1. Na3NdPm2Te6 in C2/m: r2SCAN+rVV10 (remark: 4f levels left out) hull distance 0.0 meV/atom, mass density 5.39 g cm⁻³, DFT+SOC formation energy -1.566 eV per atom
2. Sn₅MnSe₆ in C2/m, no. 12: r2SCAN+rVV10 mean atomic volume 25.8 A^3/atom